DFT results

| compound | space group | theory | result | observed |
|---|---|---|---|---|
| CoFeO(AsO$_{4}$) | C2/c | r2SCAN+U | theoretical density 4.72 g cm⁻³; decomposition energy (negative if stable) 17 meV per atom | - |
| Gd$_{2}$NiSi$_{2}$ | Amm2 | r2SCAN | theoretical density 7.08 g cm⁻³; decomposition energy (negative if stable) 16 meV per atom; cohesive energy E$_{c}$ 5.20 eV/atom; total DOS at the Fermi energy 0.54 per eV per atom | - |
| AgAsSe$_{2}$ | Pbam | r2SCAN | theoretical density 5.94 g cm⁻³; decomposition energy (negative if stable) 69 meV per atom; cohesive energy E$_{c}$ 2.78 eV/atom; total DOS at the Fermi energy 0.11 per eV per atom | - |
| Cs$_{2}$Be$_{2}$O(P$_{2}$O$_{7}$) | C2/m | r2SCAN+rVV10 | theoretical density 3.99 g cm⁻³; decomposition energy (negative if stable) 120 meV per atom; cohesive energy E$_{c}$ 5.43 eV/atom | - |
| RbCuFeF$_{7}$ | P2$_{1}$/c | r2SCAN+U | theoretical density 4.05 g cm⁻³; decomposition energy (negative if stable) -2 meV per atom | - |
| Na$_{2}$LiSb | Cmcm | PBE | theoretical density 2.67 g cm⁻³; decomposition energy (negative if stable) 62 meV per atom; cohesive energy E$_{c}$ 2.07 eV/atom | - |
| RbTlTe$_{2}$ | I$\bar{4}$ | r2SCAN | theoretical density 6.00 g cm⁻³; decomposition energy (negative if stable) 32 meV per atom; cohesive energy E$_{c}$ 2.49 eV/atom | - |
| PtSnS | Pca2$_{1}$ | PBE | theoretical density 9.63 g cm⁻³; cohesive energy E$_{c}$ 4.49 eV/atom | PtSnS (orthorhombic): density = 10.06 g/cm³ (X-ray density) |
| V$_{2}$CN | R$\bar{3}$m | r2SCAN | theoretical density 6.01 g cm⁻³; decomposition energy (negative if stable) 115 meV per atom; cohesive energy E$_{c}$ 6.30 eV/atom; total DOS at the Fermi energy 0.44 per eV per atom | - |
| Na$_{2}$HgPdF$_{6}$ | P2$_{1}$/c | r2SCAN | theoretical density 5.56 g cm⁻³; decomposition energy (negative if stable) 44 meV per atom; cohesive energy E$_{c}$ 3.28 eV/atom | - |
| LiB$_{3}$O$_{5}$ | P2$_{1}$ | r2SCAN | theoretical density 3.04 g cm⁻³; cohesive energy E$_{c}$ 6.33 eV/atom | LiB3O5 (Pna21): density = 2.47 g/cm³ (single crystal, X-ray density, X-ray diffraction) |
| HfIrSn | F-43m | PBEsol | theoretical density 13.01 g cm⁻³; total DOS at the Fermi energy 1.32 per eV per atom | - |
| Mg$_{3}$AsN | Imma | r2SCAN | theoretical density 3.61 g cm⁻³; decomposition energy (negative if stable) -35 meV per atom; cohesive energy E$_{c}$ 3.45 eV/atom | - |
| chalcopyrite AgGaS$_{2}$ | I$\bar{4}$2d | vdW-DF3-opt2 | theoretical density 4.66 g cm⁻³; decomposition energy (negative if stable) -67 meV per atom | density = 4.72 g/cm³ (chalcopyrite, X-ray) |
| MgAgSb | P4/nmm | r2SCAN | theoretical density 6.28 g cm⁻³; decomposition energy (negative if stable) 117 meV per atom; cohesive energy E$_{c}$ 2.55 eV/atom; total DOS at the Fermi energy 0.29 per eV per atom | - |
| LiBaBe$_{3}$F$_{9}$ | R3 | r2SCAN | theoretical density 2.99 g cm⁻³; cohesive energy E$_{c}$ 5.24 eV/atom | - |